wurtzite GaN doped with 33.3% La on the cation sites, (0001) film, ε$_{xx}$ = ε$_{yy}$ = -3%, single SQS cell (Ga$_{32}$La$_{16}$N$_{48}$) by DFT-PBEsol (remark: not checked against measurements) => open-circuit longitudinal sound velocity along the c axis 5.75 km/s
Ge–Si bond oxidation reaction between GeH$_2$(SiH$_3$)-SiH$_3$ (cluster representation of SiGe) and the aqueous H$_2$O$_2$/NH$_3$ system, 3 more explicit waters, c(etchant) = 1 mol/L, etchant preassembled, oxidation in multiple steps by ωB97M-V/SMD//B3LYP-D4 (remark: this method missed its lab check) => electronic energy of the reactant complex relative to the isolated reactants -25.3 kJ mol⁻¹, electronic energy of transition state 1 (silicon–oxygen bond formation) referenced to the infinitely separated reactants -3.1 kJ mol⁻¹, electronic energy of the first intermediate relative to the separated reactants (with the bond whole) -15.6 kJ/mol, electronic energy of the germanium–silicon bond cleavage transition state (TS2) referenced to the infinitely separated reactants 15.2 kJ mol⁻¹, electronic energy of the second intermediate relative to the separated reactants (with the bond broken and nothing in its place) -7.8 kJ/mol, E$_{el}$(product complex) − E$_{el}$(separated reactants) -453.3 kJ mol⁻¹
InAs (F-43m) with O on 3.12% of the As sites (5.6×10²⁰ cm⁻³), periodic array of neutral dopants, at the undoped r2SCAN+rVV10 lattice, no spin-orbit coupling by TASK on r2SCAN geometries (remark: not checked against measurements; its carriers are neither clearly free nor bound) => doping-induced valence band edge shift (aligned at the host cores) -0.067 eV, valence-band-edge spectral weight after doping 92 %, atom-projected weight of O at the valence band edge E$_V$ 0.9 %
perovskite SrHfO$_3$:Al,Nb (1 Al_Hf + 1 Nb_Hf per 8 f.u.), lowest arrangement found, stress-free, space group P-1, pseudocubic axes a ≤ b ≤ c, single domain at 0 K and fixed strain by DFT-PBEsol (remark: not checked against measurements) => dielectric constant along c between fields of ±1 MV/cm 42.8, induced polarization ΔP$_c$ (E ∥ c, 1 MV/cm) 3.70 μC cm⁻², W$_{st}$ (1 MV/cm, E ∥ c) 1.85 J/cm³
gas-phase dissociation SnHEt → SnH + C2H5 by CCSD(T)//ωB97X-D3(BJ) (remark: not checked against measurements) => bond cleavage energy at 0 K 2.14 eV
rutile GeO2 (P42/mnm), Ru on Ge's site, in its lowest form at each charge by DFT-HSE06 (remark: the supercell may bias an open shell's anisotropy; not checked against measurements) => minimum principal component of the elastic dipole tensor for q = 0 (positive = expansive) 3.3 eV, intermediate eigenvalue of the elastic dipole tensor in charge state 0 (positive for lattice expansion) 6.3 eV, largest principal value of the elastic dipole tensor in charge state 0 (positive for lattice expansion) 11.7 eV
baddeleyite (zirconium oxide), Va$_\text{O}$ center, O site with 3 Zr ligands, mean bond length 2.09 Å, net spin moment 0 μB when the charge is +2 and 1 μB when it is +1 by DFT-HSE06 (remark: from an extrapolated curve; such barriers missed their lab check, and real ones can be far lower) => electron capture barrier E$_b$ (classical, CCD, initial charge state q = +2) 0.06 eV
gas-phase dissociation TeH(OMe) → TeH + OCH3 by r2SCAN-D4//ωB97X-D3(BJ) (remark: not checked against measurements) => bond cleavage energy at 0 K 1.81 eV
amorphous SiO$_2$ surface with OH at an areal density of 4.1 nm⁻², N atom (in a molecule with no bond to the surface; bonded to H, N and C) of intact adsorbed benzotriazole, coverage 0.69 × 10¹⁴ cm⁻² by PBEsol ΔSCF on r2SCAN+rVV10 geometries (remark: its lab check passed, but had no case like this; one small patch, and a learned potential made the glass; the surface is metastable, as it has a lower form) => N 1s core ionization energy (relative to the vacuum level of the surface with no adsorbate, calibrated using one experimental peak) 406.99 eV
gaseous MoO2Cl(NMe2), name: chloro(dimethylamido)dioxomolybdenum by r2SCAN-D4//ωB97X-D3(BJ) (remark: not checked against measurements) => first vertical ionization energy 9.33 eV, adiabatic IE 8.89 eV, VEA 0.47 eV, EA_adiab 1.45 eV, vertical detachment energy of the anion 2.29 eV
pair of neutral Pd and Re atoms in vacuum, ΔE = E$_{pair}$ − ΣE_atom, lowest electronic state identified by scalar-relativistic r2SCAN (remark: not checked against measurements; lacks spin-orbit coupling, which matters here) => interatomic potential energy U(r) at r = 1.8 Å 2.540 eV, interatomic potential energy U(r) at r = 2 Å -1.161 eV, interatomic potential energy U(r) at r = 2.2 Å -2.408 eV
Ru(acac)3(ads) on Ru(0001) at a precoverage of 7.5 H nm⁻², 1.59 nm² cell, acac: acetylacetonate by optB88-vdW//rev-vdW-DF2 (remark: the same calculation in rev-vdW-DF2 missed its lab check on clean surfaces) => energy of adsorption (negative = exothermic) -2.77 eV, ΔE$_{ads}$ relative to the clean surface (positive = weaker adsorption) 0.31 eV
single Co atom adsorbed on clean TiN(100) by r2SCAN+rVV10 (remark: functionals disagree on its spin) => minimum adatom–N distance at the TS of the lowest-barrier hop 2.26 Å, adatom z coordinate at the saddle point of the easiest hop, with the clean surface's topmost atom at z = 0 1.69 Å, Bader charge at the saddle point of the lowest-barrier hop -0.12 e, magnitude of the Hirshfeld atomic spin population N↑ − N↓ of the adatom at the easiest hop's saddle point 2.17 Bohr magnetons
cleavage of the SbH$_2$–SiH$_3$ bond in gas-phase SbH$_2$(SiH$_3$) by CCSD(T)//ωB97X-D3(BJ) (remark: not checked against measurements) => bond cleavage energy at 0 K 2.40 eV
tetragonal LaRu$_2$Al$_2$B (P4/mmm), r²SCAN geometry by DFT-PBEsol => ρλ along the a axis at constant λ 27.7 ×10⁻¹⁶ Ω m², c-axis ρ₀λ figure of merit in the constant-mean-free-path approximation 18.9 ×10⁻¹⁶ Ω m², resistivity-mean free path product ρλ in the constant-λ approximation (from the orientationally averaged conductivity) 24.0 ×10⁻¹⁶ Ω m²
amorphous InGaZnO4 (cooled at 3 K/ps), O atom (bonded to 1 In and 3 Ga; 2.74 Å from the defect) at an O vacancy holding two H (charge +2; as one H on metal and a hydroxyl; the missing O was bonded to 3 In and 1 Zn; nearest metals In at 2.1 Å, In at 2.1 Å, In at 2.6 Å, Zn at 2.7 Å and Ga at 3.2 Å) by DFT-r2SCAN (remark: such values missed their lab check; a learned potential made the glass) => ¹⁷O quadrupole coupling constant (C_Q) 1.90 MHz, quadrupolar asymmetry parameter η$_Q$ 0.61
BuNH2 adsorbed on bare Co(0001), non-dissociative adsorption, θ = 1.19 nm⁻² by r2SCAN+rVV10 => net Bader charge of the adsorbate 0.04 e, Δφ upon adsorption -1.37 eV, absolute Hirshfeld spin moment of the adsorbate 0.07 Bohr magnetons
bare W(110), ordered monolayer of the phosphonic acid C12H27O3P (R-PO(OH)2 → RPO3* + H2, R = dodecyl), 4.72 molecules per nm², 1 per cell by rev-vdW-DF2 (remark: this kind of calculation missed its lab check; such tilts were far too large) => chain tilt angle from the surface normal 34 degrees
cubic MgO (magnesium monoxide) (Fm$\bar{3}$m), pure shear stress on the (001) plane in the [110] direction by HSE06 on r2SCAN geometries (remark: the same calculation in r2SCAN missed its lab check) => ideal shear strength τ$_{max}$ (estimated at the strain where the r2SCAN stress peaks) 25.0 GPa
gaseous Pt(CO)3(SMe2) by PBE0-D3(BJ) => magnitude of the dipole moment 4.67 D, E$_{HOMO}$ -6.49 eV, computed HOMO/LUMO gap, ΔE$_H$-L 5.17 eV, ZPE 265.0 kJ mol⁻¹, standard molar entropy S°_m(298 K) 506 J/(mol K), harmonic wavenumber of the strongest infrared band 2100 cm^-1
charge-compensated Cd-doped tetragonal Hf$_{0.5}$Zr$_{0.5}$O$_2$ (P42/nmc) with Cd on 6.25% of cation sites and vacancies on 3.12% of O sites, relaxed lattice parameters and positions (zero stress), one Hf$_{15}$Zr$_{15}$Cd$_2$O$_{62}$ SQS, no configurational averaging by DFT-PBEsol (remark: not checked against measurements; the tetragonal cell is distorted, and is tetragonal only on average) => direction-averaged optical permittivity 5.30
tetragonal (P42/nmc) HfO$_2$ co-doped with 6.25 at.% Si and 6.25 at.% Ce (cation basis), relaxed lattice parameters and positions (zero stress), one Hf$_{28}$Si$_2$Ce$_2$O$_{64}$ SQS, no configurational averaging by r2SCAN+rVV10 (remark: not checked against measurements; the tetragonal cell is distorted, and is tetragonal only on average; the cell is held, and may deform if free) => direction-averaged optical permittivity 4.77
Heusler Cu2HfAl (Fm-3m) by DFT-PBEsol (remark: not checked against measurements) => squared Drude plasma energy 32.5 eV²
the gas-phase dissociative electron attachment e⁻ + Ga(SiCl3)Cl2 → Ga(SiCl3)Cl + Cl⁻ by PBE0-D3(BJ)//ωB97X-D3(BJ) (remark: not checked against measurements) => reaction threshold energy from thermochemistry at 0 K 0.61 eV
monoclinic WO$_3$ (tungstic oxide) (P2$_1$/c), Na$_\text{i}$ center by DFT-HSE06 (remark: a lower state may be missing; a less sure level; the host's gap is unsure; this method missed its lab check) => ε(1+/0) − E$_v$ 2.98 eV, E$_c$ − ε(1+/0) 0.13 eV
I atom loss from gaseous SeI$_4$ to form SeI$_3$ by ωB97M-V//ωB97X-D3(BJ) (remark: not checked against measurements) => bond cleavage energy at 0 K 0.43 eV
amorphous In-Ga-Zn oxide (In:Ga:Zn = 2:1:1), O atom (bonded to 2 In, 1 Ga and 1 Zn; to 1 In, 1 Ga and 1 Zn without the defect; 4.00 Å from the defect) at interstitial H (charge -1; as a hydroxyl; nearest metals In at 2.6 Å, In at 2.7 Å, Zn at 2.8 Å, Ga at 2.8 Å and Zn at 3.2 Å) by LAK on r2SCAN geometries (remark: such values missed their lab check; a learned potential made the glass; it may ionize in a larger cell; metals trap two of the electrons, and in HSE06 such forms are almost never as stable as charge +1) => ¹⁷O quadrupole coupling constant (C_Q) -2.68 MHz
amorphous mixed oxide of indium, gallium and zinc in the atomic proportions 1:1:4, O atom (bonded to 1 Ga and 2 Zn at 1.81 to 2.03 Å), non-defective cell, melt-quench realization 1 by DFT-r2SCAN (remark: such values missed their lab check; a learned potential made the glass) => ¹⁷O quadrupole coupling constant (C_Q) 3.85 MHz, quadrupolar asymmetry parameter η$_Q$ 0.82
AlN (aluminium nitride), Ge$_\text{Al}$-Si$_\text{Al}$ associate, ground-state structure at each charge state q by DFT-HSE06 (remark: not checked against measurements) => hydrostatic strain-induced shift in formation energy for charge state q = 0 at ΔV/V = -1.5% 97 meV, hydrostatic strain-induced shift in formation energy for charge state q = 0 at ΔV/V = +1.5% -97 meV, formation enthalpy change of the defect in charge state 0 with -2% equibiaxial strain in the (001) plane -130 meV, formation enthalpy change of the defect in charge state 0 with +2% equibiaxial strain in the (001) plane 85 meV, E$_{form}$(ε = -1%) − E$_{form}$(ε = 0), uniaxial σ ∥ [100], q = 0, lowest-energy orientation -34 meV, E$_{form}$(ε = +1%) − E$_{form}$(ε = 0), uniaxial σ ∥ [100], q = 0, lowest-energy orientation 11 meV
an extra Rh atom in amorphous Ti47N33O20, relaxed from the largest voids, mean over sites by RPBE on r2SCAN geometries (remark: the same calculation in r2SCAN missed its lab check; a learned potential made the glass; the glass settled further at some sites; some hops end in hardly any well; single hops understate the barrier to diffusion) => lowest barrier for a single hop 1.13 eV, saddle-point energy of the lowest-barrier hop relative to bulk Rh 2.40 eV
HF* dissociation to F* and H* on the Si-terminated NbSi$_2$(10$\bar{1}$2) surface by optB88-vdW//rev-vdW-DF2 (remark: not checked against measurements) => ΔE$_{rxn}$ (species adsorbed separately) -1.53 eV
the reaction CF2O* → CFO* + F* on Rh(111) by optB88-vdW//rev-vdW-DF2 (remark: not checked against measurements) => ΔE$_{rxn}$ (species adsorbed separately) -0.55 eV